chromium(II) sulfide (P63/mmc), under biaxial strain of -1.2% in the (0001) plane; WC; net magnetization: 0.0 Bohr magnetons per atom
RuCuZn2 (P42/mmc); rMS-RPBEl; net magnetization: 0.1 Bohr magnetons per atom
RuNiAg5Al (Pmm2); DFT-LDA; net magnetization: 0.1 Bohr magnetons per atom
CaMnSb2 (P4/nmm), under biaxial strain of -1.5% in the (001) plane; TASK; net magnetization: 0.0 Bohr magnetons per atom
MnZrO3 (R3c); GGA-PBEsol; net magnetization: 0.0 Bohr magnetons per atom
V3Mn2ReCo3Pt3 (P-1), under biaxial strain of +1.5% in the (100) plane; DFT-LDA (remark: doubtful); net magnetization: 0.3 Bohr magnetons per atom
BaMnOsO6 (P312), -3% biaxial strain in the (0001) plane; r2SCAN-L; net magnetization: 0.6 Bohr magnetons per atom
FePd2Ni (P2/m), pressure: 12 GPa; WC; net magnetization: 1.1 Bohr magnetons per atom